We ran DFT (r2SCAN) on the (010) surface plane of La₃FeAu (C2/m) (3.8 Å film) and found that its density of states within about 0.2 eV of the Fermi level is 0.783 states/eV per atom, its spin polarisation near the Fermi level is 0.58 % and its largest spin moment on one atom is 0.134 μB. When a (0001) surface slab of Hf₂Se (about 12 Å thick, with Ti for the outermost Hf) is calculated with DFT-LDA, the density of states within about 0.2 eV of the Fermi level is 0.861 states/eV per atom, the spin polarisation near the Fermi level is -37.03 % and the largest spin moment on one atom is 0.527 μB. When the (010) surface plane of MnFe₂Ga (Immm) (8.0 Å film) is calculated with DFT (PBEsol), the density of states within about 0.2 eV of the Fermi level is 0.963 states/eV per atom, the spin polarisation near the Fermi level is -13.39 % and the largest spin moment on one atom is 3.436 μB. We ran DFT (r2SCAN) on the (100) surface plane of Mn₄Co₃Ni (I4/mmm) (10.0 Å film) and found that its density of states within about 0.2 eV of the Fermi level is 0.596 states/eV per atom, its spin polarisation near the Fermi level is 38.84 % and its largest spin moment on one atom is 3.761 μB.